Q: What does revTPSS give for hexagonal close-packed Tm (remark: 4f moments left out)?
A: The spin moment at the Tm site is 0.00 Bohr magnetons.
As measured, it has an ordered moment of 7 μB (hexagonal, for Tm, neutron diffraction).

Q: What does r2SCAN give for NaCl-type TmTe (4f electrons treated as valence)?
A: The spin moment at the Tm site is 1.24 Bohr magnetons.